Calculated properties

cubic boron nitride, B$_\text{N}$, charge +3, spin 1/2, about C1 symmetry, nucleus: B with 4 N at 1.54 to 1.55 Å, 3.53 Å from the atom with the most spin; hybrid DFT (HSE06) (remark: this charge is never the stable one; in a test radical the isotropic part was over 25% off the all-electron value); isotropic ¹¹B hyperfine coupling a: 16.8 MHz; axial ¹¹B hyperfine coupling b (A∥ = a + 2b): 4.09 MHz